Task: estimate the DFT-LDA result for the (0001) surface of Ni2In3 (P-3m1) (5.3 Å film).
Answer: calculated band gap Eg 0.00 eV